We ran r²SCAN+rVV10 on intermetallic Na₄AgAu (P4/mcc, no. 124) and found that its spectral width of the hyperbolic region is 0.00 eV, its chroma C* is 4, its CIELAB L* is 90, its a* (CIE 1976 L*a*b*) is 1, its b* component in CIE L*a*b* color space is 4 and its minimum ħω_p over polarizations is 4.38 eV.

We ran r2SCAN meta-GGA on intermetallic DyNi₄In (F4̄3m, no. 216) and found that its second-largest principal plasma energy ħω_p as a fraction of the largest is 1, its solar-weighted absorptance of a planar surface is 39 %, its visible light transmittance of a film 10 nm thick is 33 %, its LSPR quality factor −ε′/ε″ (λ = 633 nm) is 0.51, its power reflection coefficient at 633 nm is 58 % and its polarization contrast in reflectance at 633 nm is 0 points.

When Mg2HfZr3N6 (P63/mmc) is calculated with r2SCAN meta-GGA, the shear modulus is 149 GPa and the E is 362 GPa.

When intermetallic MoZnGa₃ (R3̄m, no. 166) is calculated with r2SCAN meta-GGA, the formation energy per atom is 0.07 eV per atom.

When BiSb3 (R3m) is calculated with HSE06, intrinsic part, bands filled at 300 K, the intrinsic spin Hall conductivity calculated with HSE06 is 472 ħ/e S/cm and the HSE06 spin Hall conductivity with spin polarization parallel to the spin current is 211 ħ/e S/cm.

We ran r2SCAN meta-GGA on the (111) face of B2 NiMn and found that its work function Φ is 4.02 eV.

We ran r2SCAN meta-GGA on intermetallic Fe₇Ga₁₂Al₁₂ (Pm3̄, no. 200) and found that its computed bandgap is 0.31 eV.

When Tl₂SbTe (P4/mmm, no. 123) is calculated with r2SCAN meta-GGA, the magnetic moment is 0.00 Bohr magnetons per atom.